Simulation summary

Compound & Case & Method & ⟨d(B–N)⟩ over 3 N neighbors of the defect B [Å] \\
\hline
wurtzite gallium(III) nitride & P_N-B_Ga associate, charge 0, Cs symmetry & RPBE at r2SCAN's lattice & 1.629 \\